With r2SCAN, we obtain for an ordered alloy with S on 1 of 8 P sites in InP (F-43m) (neutral In8P7S cell of symmetry F-43m) (remark: good to about 1 Å³) a volume change per S atom relative to the pure host of 7.5 Å^3.